formula; symmetry; system; functional; H adsorption energy at an anion site [eV]
BiMg2ScMo6O24; P21; (0 0 1)-oriented surface, on: anion; r2SCAN meta-GGA; -2.15
Mg3Mo7O24; R3; (10-17)-oriented surface, on: anion; r²SCAN+U; -1.63
CuMg8Mn7O24; P-1; (0 0 1)-oriented surface, on: anion; r²SCAN+U; -2.26
PbMgMo3O12; P21/c; (0 0 1)-oriented surface, on: anion; r2SCAN meta-GGA; -1.65
Mg2VO4; I41/amd; (110) surface; r²SCAN+U; 0.08
MgNi2O4; Imma; (0 0 1)-oriented surface, on: anion; r²SCAN+U; -1.87
T′-La4Ni3O8; -; (1 0 7)-oriented surface; r²SCAN+U; -0.68
MnTi4GeO12; Cmmm; (1 0 0)-oriented surface, on: anion; r²SCAN+U; -2.85
triclinic CuWO4; P-1; (010) surface, on: anion; r²SCAN+U; -0.82
Zn2Ni11O13; Immm; (0 1 1)-oriented surface; r²SCAN+U; -0.49
CoAsO4; I41md; (1 1 0)-oriented surface, on: anion; r²SCAN+U; -1.60
Li11Ti5O16; P-1; (1 -2 4)-oriented surface, on: anion; r2SCAN meta-GGA; -2.63
BiScO4; I41md; (1 0 0)-oriented surface, on: anion; r2SCAN meta-GGA; -2.36
V7SiO20; P-1; (1 0 0)-oriented surface, on: anion; r²SCAN+U; -2.94
AlTi15O32; Cm; (010) surface, on: anion; r²SCAN+U; -2.93
Sc3MoO6; R-3; (21-31)-oriented surface; r²SCAN+U; -0.76
La16CuNi7O32; P-1; (1 -1 0)-oriented surface, on: anion; r²SCAN+U; -1.14
Sr8AlV3O16; C2/m; (100) surface, on: anion; r²SCAN+U; -0.98
GaVO4; Cmcm; (0 1 0)-oriented surface, on: anion; r²SCAN+U; 0.04
Cr8O21; P-1; (012) surface; r²SCAN+U; -1.06
Ba2Sr6AlV3O16; P-1; (0 0 1)-oriented surface, on: anion; r²SCAN+U; -0.99
CaMnGeO5; C2/c; (1 0 0)-oriented surface, on: anion; r²SCAN+U; -2.11
CoVO4; Pnma; (201) surface; r²SCAN+U; -2.28
TiV9O25; P-1; (0 0 1)-oriented surface, on: anion; r²SCAN+U; -2.99